Simulation summary

Calculations on TaW [Fd3̄m] with DFT (r2SCAN) yield a calculated density of 18.07 g cm⁻³, an E_coh of 8.03 eV/atom and a total DOS at the Fermi energy of 0.73 per eV per atom.

With r²SCAN+rVV10, we obtain for GeHCl₃ [Pnma] a calculated density of 2.51 g cm⁻³, an energy relative to competing phases of -7 meV per atom and an E_coh of 2.94 eV/atom.